Computed values

When triclinic C11H12N4O3S (#2) is calculated with r2SCAN+rVV10, the occupation n_2p per N atom is 3.3, the band center ε_2p − E_VBM of occupied N states is -5.93 eV, the occupation n_3p per S atom is 3.9 and the band center ε_3p − E_VBM of occupied S states is -3.72 eV.
We ran r²SCAN on hexagonal intermetallic Sc2Zn3In3 (#187) and found that its occupation n_3d per Sc atom is 2.2, its occupied Sc 3d band centre relative to EF is -1.79 eV, its occupation n_3d per Zn atom is 10, its occupied Zn 3d band centre relative to EF is -7.56 eV, its occupation n_5s per In atom is 1.2 and its occupied In 5s band centre relative to EF is -6.06 eV.
When monoclinic lead copper chloride Pb5Cu2Cl12 (#12) is calculated with r2SCAN+rVV10, the occupation n_6s per Pb atom is 2.0, the band center ε_6s − E_VBM of occupied Pb states is -7.99 eV, the occupation n_6p per Pb atom is 1.2, the occupation n_3d per Cu atom is 9.8, the band center ε_3d − E_VBM of occupied Cu states is -0.77 eV and the occupation n_3p per Cl atom is 5.5.
When monoclinic lithium bismuth tin selenide LiBiSn2Se4 (#10) is calculated with r2SCAN+rVV10, the occupation n_6s per Bi atom is 1.9, the occupied Bi 6s band centre relative to EF is -11.12 eV, the occupation n_6p per Bi atom is 2.4, the occupation n_5s per Sn atom is 1.9, the occupied Sn 5s band centre relative to EF is -5.98 eV and the occupation n_5p per Sn atom is 1.7.
When monoclinic titanium tungsten gallium carbide Ti4W2Ga3C3 (#15) is calculated with r²SCAN, the occupation n_4p per Ga atom is 2.3, the occupied Ga 4p band centre relative to EF is -3.29 eV, the occupation n_2p per C atom is 3.3 and the occupied C 2p band centre relative to EF is -4.73 eV.
When monoclinic thallium lead bismuth sulfide TlPbBiS3 (#11) is calculated with r2SCAN+rVV10, the occupation n_6s per Tl atom is 1.9, the band center ε_6s − E_VBM of occupied Tl states is -4.61 eV, the occupation n_6p per Tl atom is 1.0, the occupation n_6s per Pb atom is 1.9, the band center ε_6s − E_VBM of occupied Pb states is -7.22 eV and the occupation n_6p per Pb atom is 1.6.
When tetragonal cobalt indium oxide Co2In2O7 (#141) is calculated with r2SCAN+U, the occupation n_3d per Co atom is 6.9, the band center ε_3d − E_VBM of occupied Co states is -3.50 eV, the occupation n_5s per In atom is 0.5, the band center ε_5s − E_VBM of occupied In states is -5.38 eV, the occupation n_5p per In atom is 0.7 and the band center ε_5p − E_VBM of occupied In states is -3.76 eV.
We ran r²SCAN on hexagonal intermetallic MgIrZn4 (#191) and found that its occupation n_5d per Ir atom is 8.7, its occupied Ir 5d band centre relative to EF is -2.66 eV, its occupation n_3d per Zn atom is 10 and its occupied Zn 3d band centre relative to EF is -7.83 eV.
When tetragonal CsMg4SbAs2 (#123) is calculated with r2SCAN+rVV10, the occupation n_5p per Cs atom is 6.0, the band center ε_5p − E_VBM of occupied Cs states is -8.59 eV, the occupation n_5s per Sb atom is 1.8, the band center ε_5s − E_VBM of occupied Sb states is -9.17 eV, the occupation n_5p per Sb atom is 5.0 and the band center ε_5p − E_VBM of occupied Sb states is -2.32 eV.
We ran r2SCAN+rVV10 on trigonal cesium lanthanum bismuth oxide Cs3LaBi2O6 (#164) and found that its occupation n_6s per Bi atom is 1.4, its band center ε_6s − E_VBM of occupied Bi states is -8.21 eV, its occupation n_6p per Bi atom is 1.8, its band center ε_6p − E_VBM of occupied Bi states is -2.47 eV, its occupation n_2p per O atom is 5.0 and its band center ε_2p − E_VBM of occupied O states is -1.25 eV.
When orthorhombic lanthanum europium platinum germanide LaEuPt2Ge4 (#38) is calculated with r²SCAN, the occupation n_5d per La atom is 2.1, the occupied La 5d band centre relative to EF is -2.64 eV, the occupation n_4f per La atom is 0.2, the occupied La 4f band centre relative to EF is -1.87 eV, the occupation n_5d per Eu atom is 1.7 and the occupied Eu 5d band centre relative to EF is -3.30 eV.
When YIrAsO (P4/nmm) is calculated with r²SCAN, the occupation n_4p per As atom is 3.5, the occupied As 4p band centre relative to EF is -5.23 eV, the occupation n_2p per O atom is 4.9 and the occupied O 2p band centre relative to EF is -5.06 eV.